Simulation summary

## Ge₅SiN₈ (F4̄3m), -3% equibiaxial strain in (001), other strain components zero
PET-MAD-S 1.6+D3(BJ) (machine-learned potential) results
ΔE vs. the undeformed cell: 35.88 meV atom⁻¹
direction-averaged in-plane stress σip (positive for tension): -21.79 GPa